DFT results

We ran hybrid DFT (HSE06) on H_i near the SiO2/4H-SiC(0001) and (000-1) interfaces (structure model 3) (0.1 Å into the amorphous SiO2 from interface 2, the C face, (000-1), of 4H-SiC against SiO2, bonded to 1 C at charge +1, bonded to 1 Si at charge -1) (remark: one site in one model; this method missed its lab check) and found that its isotropic HFCC (29Si) of the atom with the largest spin population, charge state 0 is -1457.9 MHz.
When interstitial H near SiO2 on Si-strained Si0.5Ge0.5(001) (on the a-SiO2 side, 0.6 Å from interface 1, bonds to Si: 1 at charge +1, 1 at charge -1) is calculated with hybrid DFT (HSE06) (remark: one site in one model; its rebonding leaves an atom further out short of a bond; this method missed its lab check), the isotropic HFCC (29Si) of the atom with the largest spin population, charge state 0 is -258.1 MHz.